crystal & functional & shortest interatomic distance across the interface [angstrom] & work function difference (YSi2 minus WN) [eV] \\
\hline
tetragonal YSi2(001)/WN(10-12) junction & r2SCAN+rVV10 & 2.47 & 0.21 \\